First-principles data

1. PtBr2I2 [C2/m, #12], tellurium substitutional on bromine, site fraction 1/10: LDA (remark: doubtful: it includes the strain energy of another functional's geometry) ΔE_sub 1.5 eV
2. monoclinic yttrium niobate, bismuth substitutional on yttrium, site fraction 1/4: HSE06 (remark: doubtful: it includes the strain energy of another functional's geometry) ΔE_sub 7.2 eV
3. NbRh2Cu [P4/mmm, #123], palladium substitutional on copper, site fraction 1/8: SevenNet-l3i5 (machine-learned potential) ΔE_sub -0.6 eV
4. Ga2Al3N4P [I-4m2, #119], arsenic substitutional on nitrogen (next to 4 Al), site fraction 1/20: HSE06 ΔE_sub 3.8 eV
5. NaMgAsO4 [I-4], Ge substituting for As, 1 in 5: HSE06 (remark: doubtful: it includes the strain energy of another functional's geometry) ΔE_sub 2.2 eV
6. monoclinic yttrium(III) oxide [C2/m, #12], gadolinium substitutional on yttrium (site 2 of 3), site fraction 1/18: PET-OMat-S+D3(BJ) (machine-learned potential) ΔE_sub 0.3 eV
7. TiIrPt2 [P4/mmm, #123], nickel substitutional on platinum, site fraction 1/16: PBEsol ΔE_sub 0.5 eV
8. Hf2GaC [R3m, #160], tin substitutional on gallium, site fraction 1/7: HSE06 (remark: doubtful) ΔE_sub -0.2 eV
9. SnSi6Ge7 [Cm], C substituting for Ge (site 7 of 7), 1 in 21: HSE06 ΔE_sub 1.6 eV
10. TiSnS4 [I-4], Ga substituting for Ti, 1 in 5: PBEsol ΔE_sub 2.6 eV
11. Ca2TiPd3Sb4 [C222], Sn substituting for Sb (site 1 of 3), 1 in 12: AM05 (remark: doubtful: it includes the strain energy of another functional's geometry) ΔE_sub -0.2 eV
12. rocksalt barium polonide, strontium substitutional on barium, site fraction 1/16: r²SCAN ΔE_sub 0.3 eV
13. Rh2PdSb [I4/mmm, #139], platinum substitutional on rhodium, site fraction 1/16: PET-OMat-S (machine-learned potential) ΔE_sub 0.0 eV
14. tantalum diboride (TaB2) [P-3m1, #164], zinc substitutional on tantalum, site fraction 1/18: PBEsol ΔE_sub 2.9 eV
15. anti-CdI2-type tantalum hemicarbide, cerium substitutional on tantalum, site fraction 1/18: PBEsol ΔE_sub 3.2 eV
16. BC8 silicon, substitutional cobalt atom, site fraction 1/64: r2SCAN+rVV10 (remark: doubtful) ΔE_sub 1.0 eV